Simulation summary

We ran DFT (PBEsol) on a (111) superlattice of perovskite SrTiO3 and SrSnO3 (2 and 2 cation planes in turn, stress-free) (remark: not checked against measurements) and found that its ΔE_f w.r.t. 0.5 SrTiO3 + 0.5 SrSnO3 (both perovskite) is 52.8 meV per formula unit.